Computed values

We ran r2SCAN on Y2Pd2In (P4/mbm) and found that its mean Bader basin volume (Y) is 15.6 Å³, its mean Bader basin volume (Pd) is 25.3 Å³ and its mean Bader basin volume (In) is 28.1 Å³.